Computed values

W adatom on freestanding monolayer 2H-WSe2 under 2% biaxial tensile strain by HSE06 hybrid DFT (remark: the same atoms are lower as another defect; such sites, shapes and spins missed their lab check) => total spin magnetisation (q = +1) 1 μB, total spin magnetisation (q = 0) 0.0 μB, total spin magnetisation (q = -1) 1 μB, total spin magnetisation (q = -2) 0.0 μB
SrNi2P4 (No. 70), r2SCAN-relaxed structure, a < b < c by r2SCAN meta-GGA => areal ballistic conductance for transport normal to the (001) plane 0.257 ×10¹⁵ S/m², areal ballistic conductance for transport normal to the (100) plane 0.281 ×10¹⁵ S/m², areal ballistic conductance for transport normal to the (010) plane 0.373 ×10¹⁵ S/m², areal ballistic conductance for transport normal to the (110) plane 0.306 ×10¹⁵ S/m², areal ballistic conductance for transport normal to the (101) plane 0.281 ×10¹⁵ S/m², areal ballistic conductance for transport normal to the (011) plane 0.354 ×10¹⁵ S/m²
CH3CNCH3 adsorbed on Al/Rh-terminated RhAl(110) by optB88-vdW//rev-vdW-DF2 (remark: the same calculation in rev-vdW-DF2 missed its lab check) => E_f [CH4(g)/NH3(g)/H2(g) reference] 2.30 eV
dissociative electron capture by gaseous PO2I to give PO2 + I⁻ by r²SCAN-D4//ωB97X-D3(BJ) (remark: not checked against measurements) => thermochemical threshold E_th(0 K) -0.83 eV